Q: What does ωB97M-V/C-PCM//B3LYP-D4 give for Si-O bond breaking by H3PO4(aq) in SiO2 modeled as a SiF3-OSiH3 cluster (4 additional explicit water molecules, 1 M etchant, associative mechanism) (remark: this method missed its lab check)?
A: The Gibbs energy barrier at 25 °C (largest rise from the reactants or any minimum reached first) is 48.9 kJ/mol and the log10 of the Eyring rate per bond in s⁻¹ (25 °C, 1 mol/L of etchant) is 4.2.

Task: estimate the PBE0-D3(BJ)/SMD//B3LYP-D4 result for the aqueous cleavage of the Si-O bond of Si(OH)3-OC2H5 (a cluster model of deposited SiO2) by water (associative pathway in pure water, 3 extra explicit H2O) (remark: this method missed its lab check).
Answer: Gibbs energy barrier at 25 °C (largest rise from the reactants or any minimum reached first) 89.7 kJ/mol and log10 of the Eyring rate per bond in s⁻¹ (25 °C, in pure water) -2.9

Task: estimate the r2SCAN-D4/SMD//B3LYP-D4 result for the aqueous reaction of H3PO4 with SiF3–N(SiH3)2 (a molecular model of silicon nitride) to cleave the Si–N linkage (2 additional explicit waters, etchant concentration 1 mol/L, associative mechanism, alternative to the lowest-energy path located) (remark: this method missed its lab check; ωB97M-V's Si-N barriers are far below those from measured etch rates).
Answer: Gibbs energy barrier at 25 °C (largest rise from the reactants or any minimum reached first) 30.2 kJ/mol

Task: estimate the PBE0-D3(BJ)/SMD//B3LYP-D4 result for aqueous germanium–germanium bond oxidation in the GeHF2–GeH3 cluster model of Ge with HO2⁻ as the oxidant (1 M etchant, 3 extra explicit solvent waters, competing path to the lowest found, oxidation in multiple steps) (remark: this method missed its lab check; rough, as a constrained structure stands in for a saddle; ωB97M-V's barriers for Ge and SiGe are far above those from measured etch rates).
Answer: Gibbs energy barrier at 25 °C (largest rise from the reactants or any minimum reached first) 104.1 kJ/mol

Q: What does r2SCAN-D4/SMD//B3LYP-D4 give for Hf-O bond breaking by H3PO4(aq) in HfO2 modeled as a Hf(OH)F2-OHf(OH)3 cluster (3 further explicit waters, etchant at 1 mol/L, a second alternative to the lowest path found, a path on which the metal first binds the new group) (remark: this method missed its lab check; rough, as a constrained structure stands in for a saddle; the metal has fewer neighbors than in many solids, so may react far more easily than its film; the metal may hold too few waters; ωB97M-V's barriers on metals are below measured ones; forms with a further bridge, which can be much lower, were left out)?
A: The Gibbs energy barrier at 25 °C (largest rise from the reactants or any minimum reached first) is 47.5 kJ/mol.

Task: estimate the r2SCAN-D4/SMD//B3LYP-D4 result for Si-N bond breaking by H3PO4(aq) in SiCN modeled as a SiF3-NHCH3 cluster (3 additional explicit waters, etchant concentration 1 mol/L, associative mechanism, alternative to the lowest-energy path located) (remark: this method missed its lab check; rough, as a constrained structure stands in for a saddle; ωB97M-V's Si-N barriers are far below those from measured etch rates).
Answer: Gibbs energy barrier at 25 °C (largest rise from the reactants or any minimum reached first) 70.1 kJ/mol

Task: estimate the PBE0-D3(BJ)/SMD//B3LYP-D4 result for aqueous-phase Si–O bond scission in the SiO2 cluster model SiF3-OSiH3 by CH3COOH (3 additional explicit water molecules, 1 M etchant, associative mechanism) (remark: this method missed its lab check).
Answer: Gibbs energy barrier at 25 °C (largest rise from the reactants or any minimum reached first) 57.9 kJ/mol and log10 of the Eyring rate per bond in s⁻¹ (25 °C, 1 mol/L of etchant) 2.6

Task: estimate the ωB97M-V/SMD//B3LYP-D4 result for the NH3-assisted hydrolysis of the Si-H bond of Si(OSiH3)2(SiH3)-H in aqueous solution (cluster model of silicon's native oxide) (3 additional explicit water molecules, 1 M etchant, associative mechanism) (remark: this method missed its lab check).
Answer: Gibbs energy barrier at 25 °C (largest rise from the reactants or any minimum reached first) 64.0 kJ/mol, log10 of the Eyring rate per bond in s⁻¹ (25 °C, 1 mol/L of etchant) 1.6 and log10 of the second-order Eyring rate constant per bond in L mol⁻¹ s⁻¹ (25 °C, dilute limit) 1.6

Q: What does PBE0-D3(BJ)/SMD//B3LYP-D4 give for Si–H bond breaking in the native-oxide-on-silicon model Si(OSiH3)2(SiH3)–H by the OH⁻ anion and N(CH3)4⁺ cation in aqueous solution (microsolvated by 3 additional H2O, c(preassociated etchant) = 1 mol/L, associative path) (remark: this method missed its lab check)?
A: The Gibbs energy barrier at 25 °C (largest rise from the reactants or any minimum reached first) is 35.0 kJ/mol and the log10 of the Eyring rate per bond in s⁻¹ (25 °C, 1 mol/L of preassociated etchant) is 6.7.

Q: What does PBE0-D3(BJ)/SMD//B3LYP-D4 give for the aqueous cleavage of the W-O bond of WO2(OH)-OWO2OH (a cluster model of WO3) by HCl (3 further explicit waters, etchant at 1 mol/L, its parts already together, a path on which the metal first binds the new group) (remark: this method missed its lab check; the metal has fewer neighbors than in many solids, so may react far more easily than its film; the metal may hold too few waters; ωB97M-V's barriers on metals are below measured ones; forms with a further bridge, which can be much lower, were left out)?
A: The Gibbs energy barrier at 25 °C (largest rise from the reactants or any minimum reached first) is 43.6 kJ/mol.

Task: estimate the LC-ωPBE-D3(BJ)/SMD//B3LYP-D4 result for HF2⁻-mediated Si–O bond scission in the SiO2 model cluster Si(OH)2F-OSi(OH)3 in water (no added explicit water, 1 mol L⁻¹ etchant, associative reaction path) (remark: this method missed its lab check; with so few waters the barrier may be far off).
Answer: Gibbs energy barrier at 25 °C (largest rise from the reactants or any minimum reached first) 40.1 kJ/mol and log10 of the Eyring rate per bond in s⁻¹ (25 °C, 1 mol/L of etchant) 5.8

Task: estimate the PBE0-D3(BJ)/SMD//B3LYP-D4 result for Si-O bond breaking by HF(aq) in SiO2 modeled as a Si(OH)2F-OSiH3 cluster (6 additional explicit water molecules, 1 M etchant, associative mechanism) (remark: this method missed its lab check).
Answer: Gibbs energy barrier at 25 °C (largest rise from the reactants or any minimum reached first) 39.8 kJ/mol and log10 of the Eyring rate per bond in s⁻¹ (25 °C, 1 mol/L of etchant) 5.8

Task: estimate the r2SCAN-D4/SMD//B3LYP-D4 result for the aqueous cleavage of the Si-N bond of Si(NH2)2F-NHSiH3 (a cluster model of silicon nitride) by OH⁻ (6 further explicit waters, etchant at 1 mol/L, associative path) (remark: this method missed its lab check; ωB97M-V's Si-N barriers are far below those from measured etch rates).
Answer: Gibbs energy barrier at 25 °C (largest rise from the reactants or any minimum reached first) 41.0 kJ/mol and log10 of the Eyring rate per bond in s⁻¹ (25 °C, 1 mol/L of etchant) 5.6

Task: estimate the r2SCAN-D4/SMD//B3LYP-D4 result for the aqueous cleavage of the Si-Si bond of SiHF-Si on an edge of a ten-atom cage cut from silicon and capped with H, as on a (100) face (a cluster model of silicon) by HF with H3O⁺ (3 further explicit waters, etchant at 1 mol/L, its parts already together, an alternative to the lowest path found, associative path) (remark: this method missed its lab check; the vibrations don't confirm a saddle).
Answer: Gibbs energy barrier at 25 °C (largest rise from the reactants or any minimum reached first) 113.9 kJ/mol

Task: estimate the PBE0-D3(BJ)/SMD//B3LYP-D4 result for NH4⁺-assisted cleavage by F⁻ of the Si–O bond in a Si(OSiH3)3-OSiH3 cluster representing SiO2 in water (microsolvated by 3 additional H2O, c(preassociated etchant) = 1 mol/L, associative path) (remark: this method missed its lab check).
Answer: Gibbs energy barrier at 25 °C (largest rise from the reactants or any minimum reached first) 82.6 kJ/mol and log10 of the Eyring rate per bond in s⁻¹ (25 °C, 1 mol/L of preassociated etchant) -1.7

Q: What does ωB97M-V/C-PCM//B3LYP-D4 give for the aqueous cleavage of the Si-Si bond of SiH(SiH3)F-SiH3 (a cluster model of silicon) by water (helped by H3PO4) (3 further explicit waters, etchant at 1 mol/L, associative path) (remark: this method missed its lab check)?
A: The Gibbs energy barrier at 25 °C (largest rise from the reactants or any minimum reached first) is 117.7 kJ/mol and the log10 of the Eyring rate per bond in s⁻¹ (25 °C, 1 mol/L of etchant) is -7.8.